Compound; Symmetry; System; Theory; Remark; Calculated band gap [eV]
Ga3B3As4Sb2; P3m1; -; SCAN; doubtful: the gap is so narrow that the bands may be crossed or inverted; 0.12
PtAl4Pb; P4/mmm; -; HSE06; -; 0.00
HfZrIr2Co2Tl2; P-4m2; -; PBEsol; -; 0.00
Ga3AlSe3S; P3m1; at 4.5 GPa; LDA (VWN); -; 0.67